Calculated properties

crystal; case; method; remark; E_vac − E_CBM [eV]
BN; sheet; DFT-PBEsol; -; 1.2
ordered Sc₂S₁.₅Se₁.₅; free-standing 2D crystal; DFT-PBEsol; -; 5.0
Au₂SO₄; free-standing 2D crystal; BLYP; -; 4.2
SnO; free-standing 2D crystal, +1.5% uniaxial strain along the shortest lattice vector; DFT-r2SCAN; -; 2.4
SnGeO2; sheet, +2.4% uniaxial strain along a shortest lattice vector, other dimensions held; WC; -; 2.5
BiAs5Se2Te7; sheet, on the lattice of BiSb5Se2Te7; LAK; doubtful; 4.9
CaI₂; free-standing 2D crystal; HSE06@PBE; -; 2.2
ordered SiAs₀.₅P₀.₅; free-standing 2D crystal; DFT-PBE; doubtful; 3.9